DFT results

* uncovered (111) face of CoSi₂ with a terminal silicon–cobalt–silicon trilayer, surface Co atom (bonded to H and 7 Si, and to C of the adsorbate; 0.4 Å below the adsorbate-free surface's top heavy atom) beside reacted InMe3 (split into CH3In (on Co and Si), CH3 (on Co and Si) and CH3 (on Si)), adsorbed at a surface density of 0.91 × 10¹⁴ per cm²: RPBE ΔSCF on r²SCAN+rVV10 geometries (remark: its lab check passed, but had no case like this; its calibration, in a metal, may not carry over; other products may be lower) EB(Co 2p3/2) (EF = 0, calibrated to one experimental line) 778.44 eV
* adsorbate-free Ru (0001) facet, Co atom (bonded to 4 C and Co, and to 2 Ru of the surface; one of 2 alike) of intact adsorbed dicobalt hexacarbonyl tert-butylacetylene, adsorbed at a surface density of 0.63 × 10¹⁴ per cm²: RPBE ΔSCF on r²SCAN+rVV10 geometries (remark: its lab check passed, but had no case like this; partly dissociated, with a bond stretched by over 18%; its calibration, in a metal, may not carry over; less sure for a transition metal in a compound) EB(Co 2p3/2) (EF = 0, calibrated to one experimental line) 779.25 eV
* adsorbate-free Co (0001) facet, surface Co atom (bonded to 9 Co, and to S of the adsorbate; 0.1 Å above the adsorbate-free surface's top heavy atom; one of 3 alike) beside reacted SF4 (split into F2S (on Co) and 2 × F (on Co)), adsorbed at a surface density of 1.19 × 10¹⁴ per cm²: PBEsol ΔSCF on r²SCAN+rVV10 geometries (remark: its lab check passed, but had no case like this; its calibration, in a metal, may not carry over; other products may be lower; about the mean of a spin-split line) EB(Co 2p3/2) (EF = 0, calibrated to one experimental line) 778.39 eV
* adsorbate-free Pt (111) facet, Co atom (in C11H10Co2O5; bonded to 4 C, and to Pt of the surface) of the adsorbed product of the step CCTBA → CO* + C11H10Co2O5* (CCTBA dissociates at its Co-C bond), adsorbed at a surface density of 0.94 × 10¹⁴ per cm²: PBEsol ΔSCF on r²SCAN+rVV10 geometries (remark: its lab check passed, but had no case like this; the program warned about the relaxation's electronic state; its calibration, in a metal, may not carry over; the product may have lower forms; less sure for a transition metal in a compound) EB(Co 2p3/2) (EF = 0, calibrated to one experimental line) 779.16 eV
* bare Cu(111), Co atom (bonded to 4 C, and to 3 Cu of the surface; one of 2 alike) of intact adsorbed dicobalt hexacarbonyl tert-butylacetylene, coverage 0.67 per nm²: r²SCAN ΔSCF on r²SCAN+rVV10 geometries (remark: its lab check passed, but had no case like this; partly dissociated, with a bond stretched by over 18%; its calibration, in a metal, may not carry over; less sure for a transition metal in a compound) EB(Co 2p3/2) (EF = 0, calibrated to one experimental line) 779.38 eV
* clean NiSi(010) surface (indexed in Pnma with b as the shortest axis), Co atom (bonded to 5 C and Co) of intact adsorbed dicobalt hexacarbonyl tert-butylacetylene, adsorbed at a surface density of 0.44 × 10¹⁴ per cm²: PBEsol ΔSCF on r²SCAN+rVV10 geometries (remark: its lab check passed, but had no case like this; the thin slab distorts; the surface is metastable, as it has a lower form; partly dissociated, with a bond stretched by over 18%; its calibration, in a metal, may not carry over; a bond of the surface opens; less sure for a transition metal in a compound) EB(Co 2p3/2) (EF = 0, calibrated to one experimental line) 779.38 eV